When Cd3 Mg2 S4 Te1 in I-4m2, No. 119 is calculated with HSE06 + SOC, the undoped a-axis Seebeck coefficient at 900 K is -260 μV/K and the thermopower S (undoped, c direction, 900 K) is -1006 μV/K.